{"compound": "Ag₂P₂Te₃S₃", "space_group": "Cm, no. 8", "method": "PBE+D3(BJ)", "remark": "doubtful: it includes the strain energy of another functional's geometry", "E_f [eV per atom]": 0.03}
{"compound": "Au", "system": "(110)-oriented film, approximately 13 Å thick, with Ag on the outermost Au sites", "method": "PBE", "average DOS within approximately ±0.2 eV of the Fermi level [states/eV per atom]": 0.273}
{"compound": "NaSrAs", "space_group": "P-62m", "system": "(10-10) surface, 6.7 Å film", "method": "PBEsol", "average nearest-neighbour interatomic distance [Å]": 2.940, "z_max − z_min of the slab's atomic positions [Å]": 5.425, "minimum distance between any two atoms [Å]": 2.887}
{"compound": "Ge₅Si₃", "space_group": "P1, no. 1", "system": "neutral vacancy on the Si sublattice (V_Si) (site 1 of 6), 32 atoms per supercell", "method": "PBE", "average nearest-neighbor outward relaxation at the defect site [Å]": -0.133, "maximum atomic displacement in the host lattice [Å]": 0.493}